Simulation summary

monoclinic (P21/c) Hf₀.₅Zr₀.₅O₂ with Gd on 6.25% and Si on 3.12% of cation sites and compensating vacancies on 1.56% of O sites (σ = 0, single SQS configuration, Zr₁₅Hf₁₄Gd₂SiO₆₃) was studied in r2SCAN+rVV10 (remark: not checked against measurements), where its isotropic aggregate bulk modulus, (KV + KR)/2 equals 175 GPa and its Hill shear modulus, GH equals 75 GPa.
Within r2SCAN, polar orthorhombic (Pca21) Hf₀.₅Zr₀.₅O₂ with Ba on 3.12% of the cation sites and W on 3.12% of the cation sites (σ = 0, single SQS configuration, Hf₁₅Zr₁₅BaWO₆₄) (remark: not checked against measurements) is found to have an isotropic aggregate bulk modulus, (KV + KR)/2 of 170 GPa and a Hill shear modulus, GH of 97 GPa.
Pca2₁ Hf₀.₅Zr₀.₅O₂ with 6.25% Li on cation sites, compensated by vacancies on 4.69% of O sites (σ = 0, single SQS configuration, Hf₁₅Zr₁₅Li₂O₆₁) was studied in r2SCAN+rVV10 (remark: not checked against measurements; the polar phase is strongly distorted), where its isotropic aggregate bulk modulus, (KV + KR)/2 equals 181 GPa and its Hill shear modulus, GH equals 82 GPa.
Within HSE06, Pca2₁ Hf₀.₂₅Zr₀.₇₅O₂ with 6.25% Gd on cation sites, compensated by vacancies on 1.56% of O sites (σ = 0, single SQS configuration, Zr₂₃Hf₇Gd₂O₆₃) (remark: not checked against measurements) is found to have an isotropic aggregate bulk modulus, (KV + KR)/2 of 202 GPa and a Hill shear modulus, GH of 100 GPa.
Within LDA, orthorhombic Pca2_1 ZrO₂:Sr (3.12% of cation sites) with compensating vacancies on 1.56% and additional uncompensated vacancies on 3.12% of the O sites (σ = 0, single SQS configuration, Zr₃₁SrO₆₁) (remark: not checked against measurements) is found to have an isotropic aggregate bulk modulus, (KV + KR)/2 of 208 GPa and a Hill shear modulus, GH of 96 GPa.
polar orthorhombic (Pca21) Hf₀.₅Zr₀.₅O₂ with Al on 6.25% of the cation sites and Cl on 3.12% of the anion sites (σ = 0, single SQS configuration, Hf₁₅Zr₁₅Al₂O₆₂Cl₂) was studied in r2SCAN (remark: not checked against measurements; uncertain, as one strain is very soft), where its isotropic aggregate bulk modulus, (KV + KR)/2 equals 168 GPa and its Hill shear modulus, GH equals 91 GPa.
polar orthorhombic (Pca21) Hf₀.₅Zr₀.₅O₂ with Y on 9.38% of the cation sites and V on 9.38% of the cation sites (σ = 0, single SQS configuration, Hf₁₃Zr₁₃Y₃V₃O₆₄) was studied in HSE06 (remark: not checked against measurements; the polar phase is strongly distorted; uncertain, as one strain is very soft), where its isotropic aggregate bulk modulus, (KV + KR)/2 equals 151 GPa and its Hill shear modulus, GH equals 53 GPa.
polar orthorhombic (Pca21) Hf₀.₅Zr₀.₅O₂ with Zn on 3.12% of the cation sites and W on 3.12% of the cation sites (σ = 0, single SQS configuration, Hf₁₅Zr₁₅ZnWO₆₄) was studied in r2SCAN (remark: not checked against measurements), where its isotropic aggregate bulk modulus, (KV + KR)/2 equals 193 GPa and its Hill shear modulus, GH equals 104 GPa.
Within r2SCAN+rVV10, La,Y-codoped polar orthorhombic (Pca2_1) HfO₂ with La on 3.12% and Y on 3.12% of the cation sites and compensating vacancies on 1.56% of the O sites (σ = 0, single SQS configuration, Hf₃₀LaYO₆₃) (remark: not checked against measurements) is found to have an isotropic aggregate bulk modulus, (KV + KR)/2 of 214 GPa and a Hill shear modulus, GH of 111 GPa.